Computed values

AuAl2 (Fm-3m), bound Br–vacancy pair, with the vacancy on the Al site,, Br coordinated by 4 Au and 6 Al
functional: r2SCAN
d_min(Br-Au): 2.78 Å
d_min(Br-Al): 3.13 Å
d(Br–V_Al) with the vacancy at the nearest ideal Al site: 0.00 Å